A gain peak (mostly the antisymmetric Si-O stretch of O bonded to two Si) in the infrared difference spectrum (after less before, reacting groups only, field normal to the surface, 20 cm-1 line width) of the step Si-O-H* + HfCl4 → Si-O-HfCl3* + HCl (earlier: SiCl4 binds at O-H and loses Cl as HCl, then H2O replaces the grafted group's Cl with OH, releasing HCl (three times)) on hydroxylated (101) face of α-cristobalite SiO2 with 4.9 OH nm⁻² present as single silanols (simulation cell of 1.6 nm²) was studied in r²SCAN+rVV10 (remark: not checked against measurements; the product may have lower forms), where its infrared intensity gained (per cell, as that of one line of the same height) equals 5.0 km/mol.